* 4H-SiC, pair made of Ti substituting for Si and the Si vacancy, 4H polytype, charge -3, spin 1/2, on the hexagonal site of Si and the quasi-cubic site of Si, about C1 symmetry, nucleus: C with 4 Si at 1.88 to 1.91 Å, 2.91 Å from the atom with the most spin: DD-PBE0 on HSE06 geometries isotropic ¹³C hyperfine coupling constant 13.6 MHz, dipolar part of the ¹³C hyperfine interaction, (A∥ − A_iso)/2 5.47 MHz, site spin magnetisation (Voronoi-cell integration) 0.047 electrons